Simulation summary

InYCu$_{4}$ (F-43m) by DFT (LDA) → formation enthalpy -0.32 eV per atom
MgHgSiGeP$_{4}$ (I-4) by DFT (LDA) (remark: doubtful: it includes the strain energy of another functional's geometry) → formation enthalpy -0.22 eV per atom